| formula | system | theory | Ge-O distance (bond to the leaving group) [Å] |
|---|---|---|---|
| the first intermediate in the aqueous cleavage of the Ge-O bond of GeF3-OSiH3 (a cluster model of SiGe's oxide) by H2O2 (keeping its O-O bond) | 3 further explicit waters, etchant at 1 mol/L, associative path; at this point: adduct | B3LYP-D4/C-PCM | 1.789 |